Calculated properties

| Compound | Space group | Case | Method | Remark | Result | experimental value |
|---|---|---|---|---|---|---|
| ZnGa2O4 spinel | - | - | r2SCAN0 | - | net spin moment 0.00 μ_B/atom | - |
| Mg2Ni2Sn | #164 | - | r2SCAN+rVV10 | - | V/N 16.8 Å^3/atom | - |
| Rh5Pt2 | #12 | (112) face | r2SCAN meta-GGA | - | surface energy γ 2.08 J/m2 | - |
| Sc5Ru3 | #193 | - | r2SCAN meta-GGA | - | V/N 18.8 Å^3/atom | - |
| AuInS2 | #194 | - | r2SCAN meta-GGA | - | lattice thermal conductivity along the most conductive direction at 300 K (BTE, r2SCAN) 13.09 W/m·K | - |
| Rb3AuSn4 | #59 | (110) face | r2SCAN+rVV10 | may be polar | surface energy γ 0.32 J/m2 | - |
| Rb3TeSe2 | #189 | - | HSE06 hybrid DFT | - | calculated direct band gap 1.86 eV | - |
| Gd3GaO6 | #36 | - | r2SCAN meta-GGA | - | highest longitudinal piezoelectric charge constant 2.5 pC/N; largest e_33 over all crystal orientations 0.25 C/m2; maximum e31,f 0.35 C/m2; hydrostatic piezoelectric strain constant 0.448 pC/N; minimum principal piezoelectric strain coefficient for a field along the polar axis -1.2 pC/N; maximum shear piezoelectric coefficient 6.0 pC/N | - |
| AgHg2AlSe4 | #121 | - | G0W0 with spin-orbit coupling | - | calculated VBM–CBM gap 0.94 eV | - |
| Fe3CoB4 | #6 | - | r2SCAN, from the optical spectrum | - | free-carrier plasma energy 2.02 eV | - |
| Ni2Se3 | P-31c | (11-22) surface | r2SCAN+rVV10 | - | work function 5.40 eV | - |
| LiRhS2 | #166 | - | r2SCAN meta-GGA | - | shear modulus of elasticity 35 GPa; modulus of elasticity in tension 91 GPa | - |
| As2S5 | #14 | (103) face | r2SCAN+rVV10 | - | surface energy γ 0.16 J/m2 | - |
| Fe8Co2Si | #12 | (401) face | r2SCAN meta-GGA | - | work function 4.59 eV | - |
| Rb4NaNb5O15 | Pm | (001) surface | r2SCAN meta-GGA | may be polar | surface energy γ 1.05 J/m2 | - |
| Zr2Rh3Pd3 | #47 | - | r2SCAN meta-GGA | - | shear modulus of elasticity 96 GPa; modulus of elasticity in tension 248 GPa | - |
| CaCuSi4O10 | P4/ncc | - | r2SCAN+U | the magnetic order is undecided | largest atom-resolved magnetic moment 0.74 μ_B; saturation magnetic polarisation J_s 0.06 T; energy advantage of parallel spin alignment over the best alternative arrangement 0.0 meV per magnetic atom | - |
| Ti6CN2 | #136 | (110) face | r2SCAN meta-GGA | - | surface energy γ 2.66 J/m2 | - |
| In2TiO5 | #62 | - | r2SCAN, on the structure from r2SCANh, of the electrons alone, at long wavelengths | - | r2SCAN refractive index 2.223; birefringence Δn (r2SCAN) 0.126 | - |
| Ba4NdIr3O12 | C2/m | - | r2SCAN meta-GGA | - | D_calc 8.02 g cm⁻³; signed distance to the hull of all other phases (positive above) -3 meV/atom | - |
| La2Mo3O12 | #15 | - | r2SCAN meta-GGA | - | D_calc 4.87 g cm⁻³; signed distance to the hull of all other phases (positive above) -7 meV/atom; E_coh per atom 6.20 eV/atom | density = 4.77 g/cm³ (given as specific gravity) |
| chalcopyrite MgGeP2 | - | temperature: 300, bands: hse06, carriers: holes, doping: 19 | perturbation theory (r2SCAN) | - | optical dielectric constant (AMSET input) 8.4 | - |
| Sc5S6 | #12 | - | r2SCAN meta-GGA | - | line resistivity at 8 nm linewidth and 300 K (square cross-section, r2SCAN with any spin-orbit coupling correction) 42.0 μΩ·cm; Drude relaxation time at 300 K (r2SCAN, with any spin-orbit correction) 9.5 fs; phonon contribution to the resistivity at 77 K from Ziman's formula with the r2SCAN functional and any spin-orbit coupling (SOC) correction 3.02 μΩ·cm; plasma frequency (r2SCAN, with any SOC correction) 4.23 eV; relative increase in electron-phonon resistivity with temperature at 300 K in r²SCAN (spin-orbit correction included, if any) 0.388 % per K; electrical resistivity anisotropy ratio (max/min) 1.47 | - |
| NaTlS2 | #33 | - | a switching path (energies and Berry phases in r2SCAN+rVV10) | - | intrinsic coercive electric field E_c 10.2 MV/cm | - |